DFT results

Ga2AlNP2 (Cm) | PBE | minimum nearest-neighbour distance: 1.895 Å
Al2AsP(11-20) surface (P3m1), slab thickness = 11.9 Å | r2SCAN | computed E_gap: 1.97 eV
MoTaW (I4mm) | rSCAN | electronic DOS in a window of about ±0.4 eV centered on the Fermi energy: 0.416 states/eV per atom
molybdenum triselenide (P4/ncc) | PBE+D3(BJ) | ρ: 5.091 g/cm3 | average nearest-neighbor distance: 2.350 Å | lattice parameter along the a axis: 6.181 Å | unit-cell parameter c: 11.37 Å | average distance between Mo and its 5 nearest neighbours: 2.418 Å
SSb4Se2Te3 (Cm), nanosheet, 1-layer | PBE+D3(BJ) (remark: doubtful) | electron affinity: 4.52 eV
zinc-blende InP (F-43m), (110) surface, 8.4 Å film | revTPSS | E_vac − E_VBM: 5.23 eV [lab value: ionisation energy 5.68 eV (single crystal, (110) face, photoelectric threshold)]
CdMg3S4 (R3m), substitutional indium on the cadmium site, -1.5% biaxial strain in the (111) plane, 1/4 doping | PET-OMat-S+D3(BJ) (machine-learned potential) | ΔE_sub: 0.68 eV
M'-yttrium tantalate, neutral vacant yttrium site, 24 atoms per supercell | r2SCAN | mean outward NN displacement Δr around the defect: 0.149 Å | maximum displacement of a host atom from its unrelaxed position: 0.288 Å
STeZn2 (R3m), substitutional aluminum on the zinc site (next to 3 S and 1 Te), 1 of 14 replaced | PBE (remark: doubtful: it includes the strain energy of another functional's geometry) | ΔE_sub: 0.66 eV
CoAgAl2 (P4/mmm), (110) surface, 8.1 Å film | LDA | electronic DOS in a window of about ±0.2 eV centered on the Fermi energy: 0.501 states/eV per atom | maximum local spin moment: 0.000 μ_B
Mg4P2Se (P4/mmm), substitutional antimony on the magnesium site (next to 2 P and 2 Se), 1 of 16 replaced | PBE | ΔE_sub: 0.85 eV
α-rhodium(III) oxide(0001) surface, slab thickness = 4.6 Å | optB88-vdW | E_vac − E_VBM: 5.15 eV